Calculated properties

| formula | symmetry | system | functional | distance from the Hf atom to its nearest neighbour, Te (charge +1) [Å] | displacement of the Hf atom from the lattice site (charge +1) [Å] |
|---|---|---|---|---|---|
| BiSbTe3 | P2/m | Hf on Sb's site, an ordered alloy | r2SCAN+rVV10 | 2.91 | 0.16 |